DFT results

crystal  space group  system  method  remark  result  experiment
V₃Ru  Pm-3n  on the lattice of V3Co  r²SCAN  -  λ_ep 0.505; electron mean free path at 300 K 3.918 nm  -
RhPt₃  Pmmm  -  r²SCAN  -  λ_ep 0.667; electron mean free path at 300 K 3.740 nm  -
Ta2WVC2  Pm  -  r²SCAN  -  λ_ep 0.346; electron mean free path at 300 K 7.554 nm  -
VWCN  Amm2  -  r²SCAN  doubtful  λ_ep 0.093; electron mean free path at 300 K 24.18 nm  -
Li₂RhSb  F-43m  -  r²SCAN  doubtful: two programs disagree under PBEsol  λ_ep 0.543  -
Al₅Sn  Cmmm  -  r²SCAN  -  λ_ep 0.648; electron mean free path at 300 K 12.19 nm  -
IrRh₃  Cmmm  -  GGA-PBEsol  -  λ_ep 0.393; electron mean free path at 300 K 7.374 nm  -
TaTiGe₂Si₂  Amm2  -  r²SCAN  -  λ_ep 0.531; electron mean free path at 300 K 5.951 nm  -
WMoRu5Cu  Amm2  on the lattice of WMoRu5Ag  r²SCAN  -  λ_ep 0.387; electron mean free path at 300 K 4.560 nm  -
Si7C  Amm2  -1% biaxial strain in the (010) plane  GGA-PBEsol  doubtful  λ_ep 0.153; electron mean free path at 300 K 14.71 nm  -
CaLaPdZn  F-43m  -  r²SCAN  -  λ_ep 0.556; electron mean free path at 300 K 4.384 nm  -
IrCu₃  Pmmm  on the lattice of IrRh3  GGA-PBEsol  -  λ_ep 0.525; electron mean free path at 300 K 4.683 nm  -
PtCuZn4  C2/m  -  r²SCAN  -  λ_ep 0.451; electron mean free path at 300 K 10.66 nm  -
NbZnCu₄  F-43m  -  r²SCAN  -  λ_ep 0.410; electron mean free path at 300 K 3.457 nm  -
La₂PdSi  Amm2  -  r²SCAN  doubtful  λ_ep 0.474; electron mean free path at 300 K 3.652 nm  -
V₆CN₅  Amm2  on the lattice of Ta6CN5  r²SCAN  -  λ_ep 0.274; electron mean free path at 300 K 5.945 nm  -
MoAg  P2₁/m  -  r²SCAN  -  λ_ep 0.389; electron mean free path at 300 K 7.283 nm  -
B2 RuAl  Pm-3m  -0.5% biaxial strain in the (110) plane  r²SCAN  -  λ_ep 0.379; electron mean free path at 300 K 9.025 nm  -
InAl₃N₂As₂  P3m1  +1% biaxial strain in the (11-20) plane, other dimensions held  GGA-PBEsol  doubtful  λ_ep 0.163; electron mean free path at 300 K 20.66 nm  -
TaRu₃B  Pm-3m  -  r²SCAN  -  λ_ep 0.213; electron mean free path at 300 K 11.96 nm  -
body-centered cubic Mo  -  +1.6% biaxial strain in the (110) plane  r²SCAN  -  λ_ep 0.435; electron mean free path at 300 K 12.54 nm  Mo (bcc, Im-3m): electron–phonon coupling constant 0.41 (by McMillan's formula, Coulomb pseudopotential taken as 0.13)
LuScGe₂  Amm2  -  r²SCAN  -  λ_ep 0.305; electron mean free path at 300 K 8.032 nm  -
ZrAuCu₂  Pmm2  on the lattice of ZrAuAg2  r²SCAN  -  λ_ep 0.822; electron mean free path at 300 K 2.968 nm  -
InCuSb  F-43m  on the lattice of AgCuSb  GGA-PBEsol  -  λ_ep 0.361; electron mean free path at 300 K 14.18 nm  -
cubic TaC  -  +4.5% uniaxial strain along [110], other dimensions held  GGA-PBEsol  -  λ_ep 0.973; electron mean free path at 300 K 3.552 nm  unstrained TaC (Fm-3m): electron–phonon coupling constant 0.62
GaAl₂N₂P  P3m1  -2.25% uniaxial strain along [11-20], other dimensions held  GGA-PBEsol  -  λ_ep 0.325; electron mean free path at 300 K 12.17 nm  -
WAlB MAB phase  -  -  GGA-PBEsol  -  λ_ep 0.256; electron mean free path at 300 K 12.11 nm  -
BeTa  Cmcm  -  r²SCAN  -  λ_ep 0.598; electron mean free path at 300 K 3.777 nm  -
Ba₂NiSi₃  Pmm2  -  r²SCAN  -  λ_ep 0.545; electron mean free path at 300 K 3.726 nm  -
Li₃Ga  Fm-3m  on the lattice of Li3Au  GGA-PBEsol  doubtful: two programs disagree under PBEsol  λ_ep 0.568  -
HfZrSi₂  Amm2  on the lattice of HfZrGa2  GGA-PBEsol  -  λ_ep 0.176; electron mean free path at 300 K 15.46 nm  -
Ti3VSi2  Cmmm  -  r²SCAN  -  λ_ep 0.470; electron mean free path at 300 K 3.020 nm  -